formula & case & theory & remark & result \\
\hline
F substituting for N near the SiO₂/GaN interfaces on both polar faces & 3.2 Å into the GaN from its (0001) gallium-face interface with SiO₂ (interface 1) & HSE & one site in one model; a metastable level; its depth differs with its charge; this method missed its lab check & thermodynamic charge transition level ε(+2/+1) referenced to the GaN valence band maximum 2.72 eV; thermodynamic charge transition level ε(+1/0) referenced to the GaN valence band maximum 2.32 eV \\
N vacancy with added H and F near the interface of Al2O3 on GaN(0001) & 1.5 Å into the GaN from its (0001) gallium-face interface with Al₂O₃ (interface 1) & HISS & one site in one model; one charge is only metastable; the same calculation in HSE06 missed its lab check & thermodynamic charge transition level ε(+1/0) referenced to the GaN valence band maximum 4.12 eV; thermodynamic charge transition level ε(-1/-2) referenced to the GaN valence band maximum 4.33 eV \\
interstitial H near the interface of pseudomorphic Al0.5Ga0.5N on GaN(0001) & 6.3 Å into the Al0.5Ga0.5N from interface 1, the Ga face, (0001), of GaN against Al0.5Ga0.5N, bonded to 1 Ga + 1 N at charge +1, bonded to 1 Al + 2 Ga at charge -1 & TASK & one site in one model; a metastable level in HSE06; the H stays a proton, with its electrons on the stack's own atoms; its depth differs with its charge; the same calculation in HSE06 missed its lab check & thermodynamic charge transition level ε(0/-1) referenced to the GaN valence band maximum 1.35 eV \\
an N vacancy with added H near the interface of Si3N4 on the polar faces of GaN & 1.5 Å into the amorphous Si3N4 from interface 1, the Ga face, (0001), of GaN against Si3N4 & TASK & one site in one model; a metastable level in HSE06; the passivant doesn't stay bonded at the defect; the defect moves or rebonds away from this site; the same calculation in HSE06 missed its lab check & thermodynamic charge transition level ε(+2/+1) referenced to the GaN valence band maximum 1.69 eV \\
N vacancy decorated with 2 H atoms in the interfacial region of Al₂SiO₅ on GaN(0001) & 1.5 Å into the GaN from its (0001) gallium-face interface with Al₂SiO₅ (interface 1) & TASK & one site in one model; the passivant doesn't stay bonded at the defect; the defect moves or rebonds away from this site; includes a wider rearrangement of the stack; an unsure charge correction; the same calculation in HSE06 missed its lab check & thermodynamic charge transition level ε(+5/+3) referenced to the GaN valence band maximum 1.18 eV \\
H-decorated N vacancy near the interface of Al₀.₂₅Ga₀.₇₅N grown pseudomorphically on GaN(0001) & 1.0 Å into the Al0.25Ga0.75N from interface 1, the Ga face, (0001), of GaN against Al0.25Ga0.75N & HISS & one site in one model; a metastable level in HSE06; the passivant doesn't stay bonded at the defect; its depth differs with its charge; the same calculation in HSE06 missed its lab check & thermodynamic charge transition level ε(+4/+3) referenced to the GaN valence band maximum 1.05 eV \\
V_Ga near the HfO₂/GaN(0001) interface & 6.1 Å into GaN from interface 1, Ga-polarity (0001) face of GaN touching HfO₂, 4 bonds to N & TASK & one site in one model; not converged with the cell's size; an unsure charge correction; the same calculation in HSE06 missed its lab check & thermodynamic charge transition level ε(-1/-2) referenced to the GaN valence band maximum 1.14 eV; thermodynamic charge transition level ε(-2/-3) referenced to the GaN valence band maximum 1.10 eV \\